DFT results

IrRhMg2O6 (R3) by r2SCAN → magnetization 0.23 T, degree of spin polarisation at the Fermi energy -100 %